{"compound": "Sb5P6O24", "space_group": "P1, no. 1", "method": "r²SCAN shifted to the HSE06 gap", "refractive index at 589 nm (at 43° from c)": 1.80, "refractive index at 589 nm (at 55° from a)": 1.81, "refractive index at 589 nm (at 44° from b)": 1.86}
{"compound": "Pu3KCs4O12", "space_group": "Immm, no. 71", "method": "r²SCAN shifted to the HSE06 gap", "refractive index at 589 nm (along a)": 2.31, "refractive index at 589 nm (along b)": 2.65, "refractive index at 589 nm (along c)": 2.18}
{"compound": "UBa2Na3O6", "space_group": "C2/m, no. 12", "method": "r²SCAN+U shifted to the HSE06 gap", "refractive index at 589 nm (nearly perpendicular to the ab plane)": 1.81, "refractive index at 589 nm (at 4° from a)": 1.89, "refractive index at 589 nm (along b)": 1.90}
{"compound": "MoSrF5", "space_group": "C2/c, no. 15", "method": "r²SCAN+U shifted to the HSE06 gap", "refractive index at 589 nm (along c)": 1.50, "refractive index at 589 nm (along b)": 1.51, "refractive index at 589 nm (perpendicular to the bc plane)": 1.53}
{"compound": "VTi3Li3O8", "space_group": "C2/m, no. 12", "method": "r²SCAN+U shifted to the HSE06 gap", "refractive index at 589 nm (at 17° from b)": 1.75, "refractive index at 589 nm (nearly perpendicular to the ab plane)": 1.99, "refractive index at 589 nm (at 17° from a)": 2.27}
{"compound": "Ga9Tl3O2S13", "space_group": "P-6, no. 174", "method": "r²SCAN shifted to the HSE06 gap", "refractive index at 589 nm (across c)": 2.46, "refractive index at 589 nm (along c)": 2.48}
{"compound": "strontium carbonate", "space_group": "P21/m, no. 11", "method": "r²SCAN shifted to the HSE06 gap", "refractive index at 589 nm (at 21° from c)": 1.52, "refractive index at 589 nm (along b)": 1.69, "refractive index at 589 nm (at 39° from a)": 1.69, "experimental value": "SrCO3 (Pnma): refractive index 1.61 (at 589 nm)"}
{"compound": "RhPbCsF6", "space_group": "Imma, no. 74", "method": "r²SCAN shifted to the HSE06 gap", "refractive index at 589 nm (along a)": 1.75, "refractive index at 589 nm (along b)": 1.70, "refractive index at 589 nm (along c)": 1.69}
{"compound": "Ca3Ti2Si4O14", "space_group": "C2/c", "method": "r²SCAN+U shifted to the HSE06 gap", "refractive index at 589 nm (nearly perpendicular to the bc plane)": 1.75, "refractive index at 589 nm (along b)": 1.77, "refractive index at 589 nm (at 9° from c)": 1.85}
{"compound": "Fe4DyBaO7", "space_group": "P21, no. 4", "method": "r²SCAN+U shifted to the HSE06 gap", "refractive index at 589 nm (at 42° from c)": 2.16, "refractive index at 589 nm (at 43° from a)": 2.26, "refractive index at 589 nm (along b)": 2.29}
{"compound": "Zn2Ni3O8", "space_group": "P63mc", "method": "r²SCAN+U shifted to the HSE06 gap", "refractive index at 589 nm (across c)": 3.72, "refractive index at 589 nm (along c)": 3.33}
{"compound": "Ta7DyO19", "space_group": "P-6c2, no. 188", "method": "r²SCAN shifted to the HSE06 gap", "refractive index at 589 nm (across c)": 2.18, "refractive index at 589 nm (along c)": 2.25}
{"compound": "IrFeTlO6", "space_group": "P312, no. 149", "method": "r²SCAN+U shifted to the HSE06 gap", "refractive index at 589 nm (across c)": 2.67, "refractive index at 589 nm (along c)": 2.66}
{"compound": "Zr2FeF11", "space_group": "Ibam, no. 72", "method": "r²SCAN+U shifted to the HSE06 gap", "refractive index at 589 nm (along a)": 1.55, "refractive index at 589 nm (along b)": 1.58, "refractive index at 589 nm (along c)": 1.58}
{"compound": "VTl3K3Br8", "space_group": "R-3m, no. 166", "method": "r²SCAN+U+rVV10 shifted to the HSE06 gap", "refractive index at 589 nm (across c)": 1.84, "refractive index at 589 nm (along c)": 1.90}
{"compound": "PuTlSe2", "space_group": "R-3m, no. 166", "method": "r²SCAN+rVV10 shifted to the HSE06 gap", "refractive index at 589 nm (across c)": 2.89, "refractive index at 589 nm (along c)": 2.65}
{"compound": "K3MnRh3S8", "space_group": "R-3m", "method": "r²SCAN shifted to the HSE06 gap", "refractive index at 589 nm (across c)": 3.72, "refractive index at 589 nm (along c)": 2.59}
{"compound": "HfFe2Ba3O8", "space_group": "P-3m1, no. 164", "method": "r²SCAN+U shifted to the HSE06 gap", "refractive index at 589 nm (across c)": 1.97, "refractive index at 589 nm (along c)": 2.11}
{"compound": "ordered Mg0.75Cd0.25Te", "space_group": "P-4m2, no. 115", "method": "r²SCAN+rVV10 shifted to the HSE06 gap", "refractive index at 589 nm (across c)": 2.54, "refractive index at 589 nm (along c)": 2.53}
{"compound": "CaSn2O5", "space_group": "P-1", "method": "r²SCAN shifted to the HSE06 gap", "refractive index at 589 nm (at 24° from c)": 1.92, "refractive index at 589 nm (at 15° from b)": 1.95, "refractive index at 589 nm (at 16° from a)": 1.96}
{"compound": "AuNa2TeI6", "space_group": "P1, no. 1", "method": "r²SCAN+rVV10 shifted to the HSE06 gap", "refractive index at 589 nm (at 57° from a)": 1.83, "refractive index at 589 nm (at 26° from b)": 3.58, "refractive index at 589 nm (at 43° from c)": 3.79}
{"compound": "CsAu2PSe4", "space_group": "I222", "method": "r²SCAN+rVV10 shifted to the HSE06 gap", "refractive index at 589 nm (along a)": 2.82, "refractive index at 589 nm (along b)": 2.71, "refractive index at 589 nm (along c)": 2.57}
{"compound": "phosphorus", "space_group": "P-3m1, no. 164", "method": "r²SCAN+rVV10 shifted to the HSE06 gap", "refractive index at 589 nm (across c)": 3.54, "refractive index at 589 nm (along c)": 2.74, "experimental value": "P (phase not stated): refractive index 3.15 (at 589 nm, along c, uniaxial form); P (tetragonal red (red P-IV)): refractive index 2.72 (single crystal, in the basal plane)"}
{"compound": "FrMoS2O8", "space_group": "P-3, no. 147", "method": "r²SCAN+U shifted to the HSE06 gap", "refractive index at 589 nm (across c)": 1.70, "refractive index at 589 nm (along c)": 1.71}